Ta2WGa2 intermetallic in P4/mbm by DFT (r2SCAN) -> reflectance (450 nm) 47 %, reflectance (550 nm) 48 %, reflectance (633 nm) 50 %, reflectance (650 nm) 50 %
strontium zinc arsenide (SrZn3As3) in P6_3/m by r2SCAN+rVV10 -> reflectance (450 nm) 31 %, reflectance (550 nm) 21 %, reflectance (633 nm) 16 %, reflectance (650 nm) 15 %
Ni3Cu intermetallic in P6_3/mmc by DFT (r2SCAN) -> reflectance (450 nm) 62 %, reflectance (550 nm) 68 %, reflectance (633 nm) 68 %, reflectance (650 nm) 68 %
titanium tantalum nitride (Ti7TaN8) in Fm-3m by DFT (r2SCAN) -> reflectance (450 nm) 41 %, reflectance (550 nm) 80 %, reflectance (633 nm) 90 %, reflectance (650 nm) 91 %
ZrNi2Pt intermetallic in I-4m2 by DFT (r2SCAN) -> reflectance (450 nm) 58 %, reflectance (550 nm) 56 %, reflectance (633 nm) 51 %, reflectance (650 nm) 51 %
Pd6AuAl2 intermetallic in Fmmm by DFT (r2SCAN) -> reflectance (450 nm) 52 %, reflectance (550 nm) 58 %, reflectance (633 nm) 62 %, reflectance (650 nm) 63 %
B2 CuZr by DFT (r2SCAN) -> reflectance (450 nm) 41 %, reflectance (550 nm) 49 %, reflectance (633 nm) 51 %, reflectance (650 nm) 53 %
Y3NiPd2In3 intermetallic in P-62m by DFT (r2SCAN) -> reflectance (450 nm) 48 %, reflectance (550 nm) 54 %, reflectance (633 nm) 48 %, reflectance (650 nm) 47 %
Zr2Pd3Cu4 intermetallic in C2/m by DFT (r2SCAN) -> reflectance (450 nm) 53 %, reflectance (550 nm) 50 %, reflectance (633 nm) 50 %, reflectance (650 nm) 50 %
calcium palladium aluminum germanide (CaPdAlGe2) in I-4m2 by DFT (r2SCAN) -> reflectance (450 nm) 49 %, reflectance (550 nm) 45 %, reflectance (633 nm) 45 %, reflectance (650 nm) 46 %
tantalum vanadium carbide (TaV3C2) in Imma by DFT (r2SCAN) -> reflectance (450 nm) 50 %, reflectance (550 nm) 52 %, reflectance (633 nm) 52 %, reflectance (650 nm) 52 %
Co2Ga5 in P63/mmc by DFT (r2SCAN) -> reflectance (450 nm) 46 %, reflectance (550 nm) 47 %, reflectance (633 nm) 51 %, reflectance (650 nm) 51 %
yttrium palladium phosphide (YPd6P4) in P-6m2 by DFT (r2SCAN) -> reflectance (450 nm) 37 %, reflectance (550 nm) 43 %, reflectance (633 nm) 50 %, reflectance (650 nm) 51 %
SrMgPt2Al2 intermetallic in P-3m1 by DFT (r2SCAN) -> reflectance (450 nm) 32 %, reflectance (550 nm) 67 %, reflectance (633 nm) 59 %, reflectance (650 nm) 59 %
Mg4NiSn intermetallic in Immm by DFT (r2SCAN) -> reflectance (450 nm) 69 %, reflectance (550 nm) 66 %, reflectance (633 nm) 68 %, reflectance (650 nm) 68 %
Y5Ru4Ag intermetallic in P4/mmm by DFT (r2SCAN) -> reflectance (450 nm) 38 %, reflectance (550 nm) 48 %, reflectance (633 nm) 48 %, reflectance (650 nm) 49 %